{"formula": "zincblende Ge0.5Si0.5", "case": "silicon-site chromium (Cr_Si), ordered structure, neutral charge state, 2 unpaired electrons, defect concentration 1×10²⁰ cm⁻³", "xc": "HSE06 (partly with r2SCAN force constants) + T-matrix and Boltzmann transport", "remark": "the same calculation in r2SCAN missed its lab check; leaves out scattering by the defect's spin or reorientation; from a small supercell, whose images affect the defect strongly; the real, disordered material conducts heat much less well", "mean phonon-defect scattering rate from the mass change alone (0.5 THz) [ns⁻¹]": 0.0010, "mean phonon-defect scattering rate from the mass change alone (1 THz) [ns⁻¹]": 0.018, "mean phonon-defect scattering rate from the mass change alone (1.5 THz) [ns⁻¹]": 0.11, "mean phonon-defect scattering rate from the mass change alone (2 THz) [ns⁻¹]": 0.51, "mean phonon-defect scattering rate from the mass change alone (3 THz) [ns⁻¹]": 6.4, "mean phonon-defect scattering rate from the mass change alone (4 THz) [ns⁻¹]": 4.3}